First-principles data

clean β-Si₃N₄(0001) slab, C atom (bonded to 3 H and C; C-C 1.53 Å) of intact adsorbed GaEt3, 0.67 nm⁻² coverage / HSE06 ΔSCF on r2SCAN+rVV10 geometries (remark: not checked against measurements; the surface is metastable, as it has a lower form; partly dissociated, with a bond stretched by over 18%; at best metastable, as a reacted form is lower) / core-level C 1s binding-energy shift (relative to C bonded to 3 H and C in gaseous GaEt3) 0.37 eV
alpha-Al2O3 in R-3c, Zr on Al's site next to Zr on Al's site, charge +1, spin 1/2, about D3 symmetry, nucleus: Al with 6 O at 1.81 to 2.00 Å, 2.93 Å from the atom with the most spin, mean of 6 alike / DFT-HSE06 / quadrupole coupling eQVzz/h of ²⁷Al 2.56 MHz / field-gradient asymmetry η 0.68 / net spin on the atom (in its Voronoi cell) 0.001 electrons / net d spin on the atom (in its PAW sphere) 0.001 electrons